Calculated properties

We ran HSE06 on r²SCAN geometries on an O atom (bonded to 2 In and 1 Zn; 3.85 Å from the defect) at an O vacancy with one H 2.3 Å away (charge -1; as H on metal; the missing O was bonded to 1 In and 2 Ga; the metals nearest to the vacant site are Ga at 1.7 Å, In at 1.7 Å, Ga at 2.2 Å, Zn at 3.2 Å and In at 3.2 Å) in amorphous InGaZnO_x (In/Ga/Zn molar ratio 2/1/1) (remark: such values missed their lab check; a learned potential made the glass; it may ionize in a larger cell; metals trap two of the electrons, and in HSE06 such forms are almost never as stable as charge +1) and found that its nuclear quadrupole coupling constant C_Q of ¹⁷O is 4.89 MHz.

We ran r²SCAN on an O atom (bonded to 2 In and 2 Ga; 2.79 Å from the defect) at an O vacancy (charge 0; the missing O was bonded to 1 In and 2 Ga; nearest metals In at 1.6 Å, Ga at 1.8 Å, Ga at 2.1 Å, In at 2.9 Å and In at 3.6 Å) in amorphous InGaZnO_x (In/Ga/Zn molar ratio 2/3/1) (remark: such values missed their lab check; a learned potential made the glass) and found that its nuclear quadrupole coupling constant C_Q of ¹⁷O is -3.54 MHz and its electric field gradient asymmetry parameter is 0.69.

When one nickel atom incorporated on the aluminum sublattice in the outermost plane of the aluminum-terminated (100) face of NiAl is calculated with rev-vdW-DF2 (remark: this method missed its lab check on pure metals), the segregation energy E_seg with respect to the same type of site at a depth of 5.7 Å (negative if this site is favoured) is -0.85 eV.

We ran G0W0@ωB97X-D3(BJ)//ωB97X-D3(BJ) on gaseous CrI2 (name: chromium diiodide) (remark: not checked against measurements) and found that its vertical ionization energy from occupied level 7 (counted from the HOMO, degenerate levels as one) is 10.6 eV, its vertical ionization energy from occupied level 8 (counted from the HOMO, degenerate levels as one) is 10.7 eV, its vertical ionization energy from occupied level 9 (counted from the HOMO, degenerate levels as one) is 11.4 eV, its vertical ionization energy from occupied level 10 (counted from the HOMO, degenerate levels as one) is 11.4 eV, its vertical ionization energy from occupied level 11 (counted from the HOMO, degenerate levels as one) is 11.6 eV and its vertical ionization energy from occupied level 12 (counted from the HOMO, degenerate levels as one) is 11.7 eV.

We ran r²SCAN on Sn substituting for Ru at the Σ3 (112)[1-10] symmetric tilt grain boundary in CsCl-type RuAl (substituting for Ru 1.3 Å from the boundary plane, one solute atom per 0.87 nm²) (remark: not checked against measurements; the host has moments that may be an artifact) and found that its ΔE_seg from a substitutional site in bulk RuAl (negative = attractive) is -0.50 eV.

When the insertion reaction MoBr4 + SiF2 → Mo(SiBrF2)Br3 in the gas phase is calculated with ωB97X-D3(BJ), the relative entropy of the step-2-of-2 transition state with respect to the separated reactants at 298 K and 1 bar, triplet pathway is -162.5 J/(mol K) and the ZPE(TS) − ZPE(reactants), triplet path, step 2 of 2, reactants at infinite separation is 6.0 kJ/mol.

We ran r²SCAN molecular dynamics on one impact of a neutral 25 eV H atom on restructured a-Si3N4 with NH2 and NH (target at 0 K, bombarded at normal incidence, line of incidence 1.12 Å from N (4.2 Å below the surface) and 0.41 Å from Si (5.2 Å below), depth zero at the highest host atom, negative on the vacuum side) (remark: one trajectory, not a mean; a learned potential made the glass) and found that its ΔE_pot at 0.1 fs is -0.02 eV, its ΔE_pot at 1 fs is -0.03 eV, its ΔE_pot at 2 fs is -0.03 eV, its ΔE_pot at 2.9 fs is -0.04 eV, its ΔE_pot at 3.8 fs is -0.05 eV and its ΔE_pot at 4.7 fs is -0.06 eV.

When gaseous Se(NEtMe)2 (name: bis(ethylmethylamido)selenium) is calculated with binary-encounter-Bethe (BEB) theory on Hartree-Fock orbitals with an ωB97M-V threshold (remark: not checked against measurements), the electron-impact TICS at 8 eV is 0.00645 Å², the electron-impact TICS at 10 eV is 0.641 Å², the electron-impact TICS at 12 eV is 1.59 Å², the electron-impact TICS at 15 eV is 3.66 Å², the electron-impact TICS at 20 eV is 8.78 Å² and the electron-impact TICS at 30 eV is 16.6 Å².

When the reaction HCOOH* → HCOO* + H* on Rh(211) precovered with 5.6 Cl per nm² (1.07 nm² cell) is calculated with r²SCAN+rVV10//rev-vdW-DF2 (remark: the same calculation in rev-vdW-DF2 missed its lab check on clean surfaces' barriers; any barrier to entering the layer is left out; the slab's lower magnetic state isn't used), the transition-state energy referenced to the vapor-phase reactant is -0.22 eV.

When intact adsorbed tBuNH2 on bare NiSi(010), in the setting Pnma, whose b is the shortest axis (coverage 0.89 per nm²) is calculated with r²SCAN on r²SCAN+rVV10 geometries (remark: the thin slab distorts; the surface is metastable, as it has a lower form), the work function of the adsorbate-covered surface is 3.58 eV.

We ran r²SCAN+rVV10 on a free-standing (001) film of 6 cation layers cut from polar orthorhombic (Pca21) Hf0.5Zr0.5O2 (polar axis c, Hf and Zr in alternate planes, 1×2 cell, with 2 × (OH⁻ added on the positive face and H⁺ added on the negative face), doped with 2 In for Hf and 1 O vacancy per 53 Å² cell, dopants in the outermost cation layer at the polarization's positive face) (remark: not checked against measurements; includes a lasting rearrangement of the host) and found that its mean doping-induced bond-vector change in cation layer 1 from the positive polar face is 0.49 Å, its mean doping-induced bond-vector change in cation layer 2 from the positive polar face is 0.12 Å, its mean doping-induced bond-vector change in cation layer 3 from the positive polar face is 0.05 Å, its mean doping-induced bond-vector change in cation layer 4 from the positive polar face is 0.02 Å, its mean doping-induced bond-vector change in cation layer 5 from the positive polar face is 0.01 Å and its mean doping-induced bond-vector change in cation layer 6 from the positive polar face is 0.00 Å.

We ran r²SCAN-D4//ωB97X-D3(BJ) on the gas-phase dissociative electron attachment e⁻ + MgH(NEt2) → MgH⁻ + NEt2 (remark: not checked against measurements) and found that its 0 K thermochemical limit for the reaction is 2.07 eV.

We ran RPBE on one Fe adatom on TiN(111) fully covered with NH at the bulk-continuation N sites (unreacted on the surface) (remark: the same calculation in r2SCAN+rVV10 missed its lab check; rests on an intact structure that is metastable against reacting with the surface; an idealized termination) and found that its Eb = E_slab + E_atom − E_slab+atom is 2.32 eV.

We ran PBEsol ΔSCF on r²SCAN+rVV10 geometries on a C atom (bonded to 3 H and N; C-N 1.47 Å; one of 4 alike) of intact adsorbed Sn(NMe2)4 on uncovered (111) face of aluminum (at a coverage of 0.91/nm²) (remark: its lab check passed, but had no case like this; partly dissociated, with a bond stretched by over 18%; at best metastable, as a reacted form is lower) and found that its C 1s core-level binding energy (CLBE, Fermi-level reference, aligned to one measured peak) is 285.35 eV.

When one F atom replacing one O atom in amorphous In-Ga-Zn oxide (In:Ga:Zn atomic ratio 5:1:3) (EF = E_CBM, μ referenced to ½F2 and ½O2) is calculated with DD-PBE0 (remark: a learned potential made the glass; not checked against measurements; some sites trap no further electrons), the standard deviation of the defect formation energy across sites (q = +1) is 0.37 eV.

When a Si dangling bond (backed by three C) with As in place of the Si near the interface of nitrided SiO2 on the polar faces of 4H-SiC (0.7 Å deep on the 4H-SiC side of interface 1, nitrided SiO2/Si-face 4H-SiC(0001)) is calculated with HSE (remark: one site in one model), the net spin moment, q = 0 is 0.00 μB, the shortest bond length of the As atom, to C, charge state 0 is 2.019 Å and the net atomic charge on the As atom from IAO population analysis, charge state 0 is 0.57 e.